Computed values

Calculations on SiH3(NMe2) adsorbed on diamond(111), with one H on each top C atom (1.14 intact molecules per nm²) with RPBE-D3//r²SCAN+rVV10 (remark: not checked against measurements) yield an adsorbate binding energy Eb (more negative = stronger binding) of -0.38 eV.
With HSE06 on r²SCAN geometries, we obtain for C_Ga at the Ga core of the Frank partial bounding an intrinsic stacking fault in cubic gallium arsenide (GaAs) [F-43m] (b = 1/3⟨111⟩, line direction ⟨110⟩, stacking fault on (111), lowest-energy core structure found, one defect per 16.0 Å of dislocation line) (remark: not checked against measurements; includes the potential of a charged line, which depends on the cell) a +1/-1 charge-state transition energy at the dislocation core, referenced to the bulk valence band edge of 0.53 eV.
Calculations on a Zn atom (bonded to 5 O; 2.94 Å from the defect) at an O vacancy (charge 0; the missing O was bonded to 4 Zn; nearest metals Zn at 1.5 Å, Zn at 1.6 Å, Zn at 1.7 Å, Zn at 2.9 Å and Zn at 3.2 Å) in amorphous In-Ga-Zn oxide (In:Ga:Zn = 5:1:6) with DFT-r2SCAN (remark: such values missed their lab check; a learned potential made the glass; the sign means little, as η is near 1) yield a ⁶⁷Zn quadrupolar coupling constant C_Q of -24.1 MHz and a quadrupolar asymmetry parameter ηQ of 0.97.
With r²SCAN+rVV10, we obtain for SiF4 adsorbed on the clean Ti(0001) surface (coverage 0.84 per nm², reacted: split into SiF3 (on Ti) and F (on Ti), 1 Si-F bond opened) (remark: this method missed its lab check; the slab's magnetism is unchecked; the slab's magnetism is probably much exaggerated; other products may be lower) a reactive adsorption energy from the gas (negative if exothermic) of -2.95 eV.
With r²SCAN on HSE06 geometries, we obtain for In on Hf's site next to Nb on Hf's site in monoclinic HfO2 [P21/c] (charge +1, spin 1/2, about C1 symmetry, nucleus: O with 3 Hf at 2.04 to 2.19 Å, 2.71 Å from the atom with the most spin) (remark: the sign means little, as η is near 1) an e²qQ/h for ¹⁷O of -1.68 MHz.
With transition-state theory on RPBE with rev-vdW-DF2's prefactor, we obtain for a single P adatom on bare β-Mo2N(001) (remark: the same calculation in r2SCAN+rVV10 missed its lab check on barriers) a rate constant k_hop(25 °C) per path, easiest direction of 3.7e-23 s⁻¹, a rate constant k_hop(100 °C) per path, easiest direction of 4.4e-16 s⁻¹, a rate constant k_hop(250 °C) per path, easiest direction of 5.2e-08 s⁻¹ and a rate constant k_hop(400 °C) per path, easiest direction of 0.0015 s⁻¹.
With optB88-vdW//rev-vdW-DF2, we obtain for H loss from cyclo[CCH(O)CH2CH2CHCHCH2CH2]* to the surface, giving cyclo[CCH(O)CH2CH2CCHCH2CH2]* + H*, on Ir(100) (remark: the same calculation in rev-vdW-DF2 missed its lab check) an activation energy from the adsorbed reactant of 0.12 eV.
Calculations on the gas-phase dissociative ionization e⁻ + RhCp(CO)(NCMe) → RhCp(NCMe)⁺ (rearranged) + CO + 2 e⁻ (NCMe: acetonitrile) with PBE0-D3(BJ)//ωB97X-D3(BJ) (remark: not checked against measurements) yield a 0 K thermochemical limit for the reaction of 7.85 eV.
With LAK on r²SCAN geometries, we obtain for a Ga atom (bonded to 5 O; 3.28 Å from the defect) at an O vacancy holding one H (charge -1; as H on metal; the missing O was bonded to 3 Ga; nearest metals Ga at 1.9 Å, Ga at 2.1 Å, Ga at 2.4 Å, Ga at 2.7 Å and Ga at 3.4 Å) in amorphous ternary oxide containing indium and gallium in a mole ratio of 1 to 2 (remark: such values missed their lab check; a learned potential made the glass; it may ionize in a larger cell; metals trap two of the electrons, and in HSE06 such forms are almost never as stable as charge +1) a ⁷¹Ga C_Q of 21.5 MHz.
Calculations on a vacuum-separated ZrO2 (-111) slab containing 6 cation layers and constructed from the monoclinic structure (space group P21/c) (bare, 1 Sn substituting Zr per 44 Å² of cell area, dopants in the first cation layer at the surface) with one-shot HSE06 on r²SCAN+rVV10 orbitals and geometries (remark: the same calculation in r2SCAN+rVV10 missed its lab check) yield a segregation energy from the film's middle (negative if favorable) of -0.320 eV per Sn.
Calculations on a nearest-neighbor Zr_{Al}–Y_{Al} pair in wurtzite aluminum nitride (charge -1, spin 1, about Cs symmetry, nucleus: Zr with 5 N at 2.10 to 2.79 Å, part of the defect and with the most spin) with DFT-HSE06 (remark: not checked against measurements; sensitive to the k-mesh) yield a ⁹¹Zr nuclear quadrupole coupling constant (NQCC) of -30.7 MHz and an electric field gradient asymmetry parameter of 0.24.
With harmonic transition-state theory on rev-vdW-DF2, we obtain for H stripping from AlH3(N(CH3)3)* to AlH2(N(CH3)3)* + H* on Mo(110) precovered with 8.0 Cl per nm² (1.12 nm² surface supercell) (remark: this method missed its lab check on clean surfaces' barriers; the barrier may be too high, as the path starts above the reactants' lowest state; the saddle has no imaginary mode on a rigid slab; the layer rearranges into a higher form than its reference, and a lower one may exist; may be too fast, as any rise to the separated fragments isn't counted) a log10 of the reactive sticking probability at 300 °C, assuming no blocking by the layer of 0.0.